First-principles data

Ga3Zn4PdY2 (P-4m2, no. 115) by r2SCAN → calculated Eg 0.00 eV
CeTl2Se2Cl2 (I4/mmm, no. 139) by r²SCAN+rVV10 → calculated Eg 0.65 eV
HfBaCl6 (C2/c, no. 15) by HSE06 → calculated Eg 5.22 eV
V3Mn2Te8 (C2/m, no. 12) by HSE06 → calculated Eg 0.00 eV
AuCs6Cl5 (C2/m, no. 12) by HSE06 → calculated Eg 4.45 eV
Mg4Ca3SrSi8O24 (P2, no. 3) by HSE06 → calculated Eg 6.96 eV
Mn3Ba3N5 (P-1, no. 2) by r2SCAN → calculated Eg 0.23 eV
PbBOF3 (P21/c, no. 14) by HSE06 → calculated Eg 6.34 eV
IrI2F2 (Cmmm, no. 65) by r²SCAN+rVV10 → calculated Eg 0.00 eV
RhBi2NaO6 (R3, no. 146) by r2SCAN → calculated Eg 0.49 eV
CuTi6Se2 (P-62m, no. 189) by r2SCAN → calculated Eg 0.00 eV
Ag2LiPS4 (I-42m, no. 121) by HSE06 → calculated Eg 2.77 eV
Cs2SiOSe2 (C2/m, no. 12) by HSE06 → calculated Eg 3.87 eV
CdCa2Cs3Br9 (P-3m1, no. 164) by r²SCAN+rVV10 → calculated Eg 3.96 eV
PtCoBa2N (P4/mmm, no. 123) by HSE06 → calculated Eg 0.00 eV
LaLi2NaAs2 (P-3m1, no. 164) by r2SCAN → calculated Eg 0.96 eV